We ran RPBE//r2SCAN+rVV10 on the etch step (*Ge)(*GeH)(*Si)Si(OH) + HF(g) + HF(g) → (*Ge)(*GeH)SiF(OH) + *SiH + HF(g) (HF breaking the Si-Si back bond, with a second HF as the proton's relay) on Si$_{0.5}$Ge$_{0.5}$(100) surface with OH on the Si atom and H on the Ge atom of every dimer, on alternating sides of the dimer row (central Si, starting bonds to O/Si/Ge/Ge = 1.66/2.36/2.40/2.47 Å, dissociation of the 2.36 Å bond, 1.22 nm² per cell) (remark: r2SCAN+rVV10 missed its lab check on barriers; one random arrangement of the alloy) and found that its forward barrier from the adsorbed state is 1.61 eV, its barrier height relative to the separated reactants is 0.91 eV and its ΔE‡_rev (adsorbed products → TS) is 1.55 eV.
When the reaction O-AlEt2* + H → O-AlEt(CH2CH2)* + H2 (hydrogen abstraction by a radical; following O-H* + AlEt3 → O-AlEt2* + C2H6; the grafted Al is bonded to one O and one OH of the surface) on SiO$_{2}$(101) (α-cristobalite, 4.9 single silanols/nm²) (A$_{cell}$ = 1.63 nm²) is calculated with RPBE//r2SCAN+rVV10 (remark: not checked against measurements), the forward barrier from the adsorbed state is 0.03 eV, the E$_{TS}$ relative to the separated reactants is 0.11 eV, the ΔE‡_rev (adsorbed products → TS) is 0.49 eV and the overall E$_{a}$ (max. rise from any state to a later state, incl. desorption) is 0.11 eV.
When the reaction O-H* + GaEt3 → O-GaEt2* + C2H6 (first ligand exchange) on hydroxylated monoclinic HfO$_{2}$(-111) with 2.3 terminal and 2.3 bridging OH/nm² (in-plane supercell area 1.31 nm²) is calculated with ωB97M-V//r2SCAN+rVV10 (remark: r2SCAN+rVV10 missed its lab check on barriers; a higher saddle may lie on the way; other bonds change too), the E$_{a}$ (relative to the adsorbed state) is 0.93 eV, the transition state energy with respect to the isolated reactants is -0.70 eV and the ΔE‡_rev (adsorbed products) is 1.05 eV.
When the etch step (*Si)2(*SiH)Si(OH) + H2O(g) + NH3(g) → (*Si)2Si(OH)2 + *SiH2 + NH3(g) (H2O breaking the Si-Si dimer bond, with NH3 as the proton's relay) on (2×1)-reconstructed Si(100) carrying one H on every dimer atom (1.18 nm² slab cell) is calculated with rev-vdW-DF2//r2SCAN+rVV10 (remark: r2SCAN+rVV10 missed its lab check on barriers; a higher saddle may lie on the way; a lower path may exist; the saddle covers only part of the step), the activation energy E$_{a}$, referenced to the adsorbed state is 0.86 eV, the TS energy relative to separated reactants is -0.04 eV and the barrier for the reverse step, starting from the adsorbed products is 1.52 eV.
When the reaction O-H* + MoCl5 → O-MoCl4* + HCl on Cu$_{2}$O(100) with a bridging OH density of 5.6 nm⁻², as a model of the native oxide on Cu (in-plane cell area 1.43 nm²) is calculated with optB88-vdW//r2SCAN+rVV10 (remark: r2SCAN+rVV10 missed its lab check on barriers; a lower path may exist; an electron probably moves on adsorption; includes a rearrangement of the surface), the activation energy E$_{a}$ referenced to the adsorbed state is 0.37 eV.
We ran rev-vdW-DF2//r2SCAN+rVV10 on the reaction Hf(NMe2)4 → Hf(NMe2)3* + NMe2* (Hf(NMe2)4 = tetrakis(dimethylamido)hafnium) on Mo(110), with half a layer of O in threefold hollows (2×1) (1.12 nm² cell) (remark: r2SCAN+rVV10 missed its lab check on barriers; from a constrained structure, not a true saddle; the adsorbed molecule has a nearly broken bond) and found that its activation energy E$_{a}$ referenced to the adsorbed state is 3.07 eV.
We ran ωB97M-V//r2SCAN+rVV10 on the reaction O-H* + AlCl3 → O-AlCl2* + HCl (first ligand exchange) on hexagonal La$_{2}$O$_{3}$(0001) hydroxylated to 10.0 OH/nm² (in-plane supercell area 1.20 nm²) (remark: r2SCAN+rVV10 missed its lab check on barriers; the saddle may be that of another motion) and found that its activation barrier from an intermediate is 1.34 eV, its transition state energy with respect to the isolated reactants is -2.85 eV, its backward barrier from an intermediate is 1.04 eV and its effective energy barrier including the desorption step (largest climb from any state to any later state) is 1.74 eV.
We ran optB88-vdW//r2SCAN+rVV10 on the reaction Ru(C6H6)(chd·H)* + H2 → Ru(chd·H)(H2)* + C6H6 (with the co-reactant's H-H bond parted) on amorphous Si3N4 with 4.3 NH2 and 4.3 NH per nm², carrying the product of N-H* + Ru(C6H6)(chd) → N-Ru(C6H6)(chd·H)* (in-plane cell area 1.16 nm²) (remark: not checked against measurements; a lower path may exist; its edge-sharing tetrahedra may be unusually reactive; one patch of a glass that a learned potential made; the precursor's own reaction is doubtful; the slab has a lower form) and found that its activation energy E$_{a}$ referenced to the adsorbed state is 0.48 eV and its TS energy relative to separated reactants is 0.31 eV.
When the reaction Si-CH3 + H2 → Si-H + CH4 of one molecule with one Si-CH3 bond in hydrogenated amorphous silicon carbide (a-SiC:H, 42 at.% H, Si$_{40}$C$_{44}$H$_{60}$ cell) (bond with the minimum transition-state energy among those sampled) is calculated with r2SCAN+rVV10 (remark: barely checked against measurements; the glass is a bond-switching model; probably about 0.2 eV too low, to judge by coupled cluster on molecules), the E$_{TS}$ − E(lowest state of the molecule beside the bond) is 2.05 eV.
We ran r2SCAN+rVV10 on the reaction SiH3* → SiH2* + H* (further dissociation; following SiH4 → SiH3* + H*; the grafted Si is bonded to three Ru of the surface) on bare Ru(0001) (1.01 nm² cell) (remark: not checked against measurements; other bonds change too) and found that its ΔE‡ (from the start of the path) is 0.02 eV and its reverse activation energy is 0.13 eV.
We ran optB88-vdW//r2SCAN+rVV10 on the reaction [C2F3O2]* + Ru(tmm)(CO)3 → [C2F3O2]Ru(tmm)(CO)2* + CO (Ru(tmm)(CO)3 = tricarbonyl(trimethylenemethane)ruthenium) at a full inhibitor layer of CF3COOH (bound by CF3COOH → C2O2F3* + ½ H2; 5.6 per nm²) on TiN (100), bare (in-plane cell area 1.78 nm²) (remark: not checked against measurements; from a constrained structure, not a true saddle; its electronic state is in doubt) and found that its activation energy E$_{a}$ referenced to the adsorbed state is 7.80 eV.
We ran HSE06-D3(BJ)//r2SCAN+rVV10 on the reaction AsH3 → AsH2* + H* on amorphous Al$_{2}$O$_{3}$ with 7.2 OH/nm² (in-plane cell area 1.11 nm²) (remark: r2SCAN+rVV10 missed its lab check on barriers; one patch of a glass that a learned potential made; the slab has a lower form) and found that its activation energy E$_{a}$ referenced to the adsorbed state is 2.07 eV and its TS energy relative to separated reactants is 1.59 eV.